crystal, space group, system, method, remark, result
C49 zirconium disilicide, -, +1% biaxial strain in the (010) plane, vdW-DF-cx, -, density of states within about 0.2 eV of the Fermi level 0.249 states/eV per atom
tetragonal V2Al, I4/mmm, -, r2SCAN, without LO-TO splitting, highest zone-center phonon 356 cm⁻¹